Computed values

According to DFT (r2SCAN), SnAlF5 (No. 71) has a NN Al–F separation of 1.77 Å and a NN Sn–F separation of 2.31 Å.

At the r²SCAN+U level, CdFeSnP3O12 (No. 161) shows a NN P–O separation of 1.51 Å, a NN Fe–O separation of 1.94 Å, a NN Sn–O separation of 1.99 Å and a NN Cd–O separation of 2.30 Å.

According to r²SCAN+rVV10, Bi3Sr (No. 71) has a NN Bi–Bi separation of 3.34 Å and a NN Sr–Bi separation of 3.43 Å.

At the r²SCAN+rVV10 level, NbRbSe3 (No. 36) shows a NN Nb–Se separation of 2.42 Å and a NN Rb–Se separation of 3.62 Å.